Simulation summary

At the DFT-r2SCAN level, La₄IrZn (space group #216) shows a mean atomic volume of 29.3 Å³/atom. According to DFT-r2SCAN, MnIrZn₂ (space group #123) has an absolute local spin moment on Mn including SOC of 3.78 Bohr magnetons. According to DFT-HSE06, Ca₂Mg₂Bi₃ (space group #12) has a computed band gap of 0.52 eV. According to DFT-r2SCAN, VIrAl2 (space group Fm-3m) has a DOS at the Fermi level of 0.36 per eV per atom. At the DFT-r2SCAN level, PdAl4Ge (space group I41/amd) shows a maximum ρλ over the transport axes of 25.1 ×10⁻¹⁶ Ω m². According to r2SCAN+SOC, Cs₃GaO₃ (space group #12) has an energy separation of the spin-split valence bands of 0.00 meV, a coefficient α of the SOC-induced valence-band spin splitting of 0.00 eV Å, a conduction band spin-splitting energy of 0.00 meV and a conduction-band spin-splitting coefficient α of 0.00 eV Å. According to r2SCAN+rVV10, Rb₂AcBiSe₄ (space group #10) has a hole effective mass along a of 0.54 mₑ, a hole effective mass along [010] of 3.2 mₑ and an effective hole mass along the ab-plane normal of 19 mₑ. According to DFT-r2SCAN, LiCu₂F₅ (space group #63) has a hole effective mass along a of 39 mₑ and a hole effective mass along [010] of 42 mₑ. According to DFT-HSE06, Tl₂Cu₂S₃ (space group #62) has a computed minimum direct band gap of 0.85 eV, a computed band gap including spin-orbit coupling of 0.85 eV and a computed direct gap E_g,dir with spin-orbit coupling included of 0.85 eV. At the r2SCAN+rVV10 level, PbFCl-type CaBrF (space group P4/nmm) shows an electric field gradient V_zz at Ca of 1.36 ×10²¹ V/m², a quadrupole asymmetry parameter for calcium of 0.00, an unsigned quadrupole coupling constant (QCC) of Ca of 1.35 MHz, a highest nuclear quadrupole resonance frequency of calcium of 0.289 MHz, an electric field gradient V_zz at Br of -6.36 ×10²¹ V/m² and a quadrupole asymmetry parameter for bromine of 0.00. According to DFT-r2SCAN, Ta₃WCr₈ (space group #156) has an average Bader volume of Ta of 14.9 Å3, an average Bader volume of W of 18.2 Å3 and an average Bader volume of Cr of 12.3 Å3. At the r2SCAN+rVV10 level, CsCu2TaS4 (space group Ama2) shows an average Bader volume of Cs of 37.1 Å3, an average Bader volume of Cu of 13.7 Å3, an average Bader volume of Ta of 13.7 Å3 and an average Bader volume of S of 29.8 Å3. At the r2SCAN+rVV10 level, CrHfTe₄ (space group #10) shows a mean atomic volume of 28.5 Å³/atom. According to DFT-r2SCAN, Li₄BiInO₆ (space group #5) has an electric field gradient V_zz at Bi of 5.04 ×10²¹ V/m², a quadrupole asymmetry parameter for bismuth of 0.96, an unsigned quadrupole coupling constant (QCC) of Bi of 51.4 MHz, a highest nuclear quadrupole resonance frequency of bismuth of 7.89 MHz, an electric field gradient V_zz at In of 3.17 ×10²¹ V/m² and a quadrupole asymmetry parameter for indium of 0.02. At the DFT-r2SCAN level, Ba3(BO3)P (space group P63/mmc) shows a pressure coefficient of the band gap dE_g/dP of -63.5 meV/GPa, a computed ∂E_g/∂(ln V) of 2.93 eV, a computed volume deformation potential of the minimum direct band gap of 1.13 eV and a K of 46.1 GPa. According to DFT-r2SCAN, La₂ZnSn (space group #225) has a compression modulus of 54 GPa. According to r2SCAN+rVV10, NiTe (space group #166) has an ε_2^inter(3 eV) of 3.8 and an ε_2^inter(5 eV) of 5.5. According to DFT-r2SCAN, Sr₂In₇ (space group #164) has a minimum In–In interatomic distance of 3.01 Å and a minimum Sr–In interatomic distance of 3.58 Å. At the DFT-r2SCAN level, Zr2TaCu6 (space group P6/mmm) shows a real relative permittivity (n² − k²) at 633 nm of -1.2 and an imaginary part of the dielectric function at 633 nm of 40. At the DFT-r2SCAN level, V3MoFe2 (space group P4/mmm) shows a net magnetic moment μ of 0.26 μ_B/atom. According to r2SCAN+rVV10, SrNpBr6 (space group C2/m) has an absolute local spin moment on Np including SOC of 2.81 Bohr magnetons and a net spin magnetic moment including spin–orbit interaction of 2.88 μB per formula unit. According to DFT-HSE06, NaIn(IO₃)₄ (space group #14) has a computed band gap of 4.51 eV. According to DFT-r2SCAN, BaRh2Si (space group Pmmn) has a CIE L* of 76, a CIELAB red-green coordinate a* of -2, a CIE 1976 b* coordinate of 4 and a chroma in the CIE L*a*b* colour space of 5. According to DFT-r2SCAN, La₂Al₃Ge (space group #25) (remark: metallic, and in good metals electrons carry most of the heat) has an electronic thermal conductivity κ_e at room temperature estimated using the Wiedemann-Franz law of 17 W/(m K), a Pugh's ratio B/G of 1.30, a longitudinal wave velocity of 5.43 km s⁻¹, a transverse acoustic velocity of 3.35 km s⁻¹, a mean sound velocity v_m of 3.69 km s⁻¹, a T_Debye of 378 K and a theoretical minimum κ_L of 0.80 W/(m K).